Calculated properties

Crystal, Case, Theory, Remark, "E_B(O 1s) (adsorbate-free surface E_vac = 0, calibrated to one experimental line) [eV]", O 1s relative binding energy (substrate line set to zero) [eV]
α-cristobalite SiO2(101) with 2.4 OSiMe3 and 2.4 OH per nm², "O atom (in C2H4O2; bonded to C, and to Si of the surface; accepting an H bond from O) of reacted acetic acid (turned into C3H7O2 (with CH3 from the slab, on Si)), coverage 0.61 per nm²", PBEsol ΔSCF on r²SCAN+rVV10 geometries, "its lab check passed, but had no case like this; one of several forms of this termination; other products may be lower", 536.94, -0.29